Computed values

compound & case & theory & remark & core-level Mo 3d5/2 binding energy (from the Fermi level, calibrated to one measured line) [eV] & core-level Mo 3d5/2 binding-energy shift (relative to the substrate's own line) [eV] \\
\hline
O(2×1)/Mo(110) with threefold-hollow adsorption at θ_O = 0.5 & surface Mo atom (bonded to H, 2 O and 10 Mo; 1.1 Å below the adsorbate-free surface's top heavy atom) beside reacted SiH2(NEt2)2 (split into C8H21N2Si (on O) and H (on Mo)), adsorbate coverage of 0.55 per nm² & PBEsol ΔSCF on r2SCAN+rVV10 geometries & its lab check passed, but had no case like this; other products may be lower & 228.12 & 0.23 \\